Computed values

crystal & space group & functional & result \\
\hline
Mg3Se2Te & #156 & DFT-LDA & directional harmonic mean hole mass ⟨1/mh*⟩⁻¹ 0.468 m_0 \\
Ta5Pd & #123 & PET-OMAD-S (machine-learned potential) & B0 191 GPa \\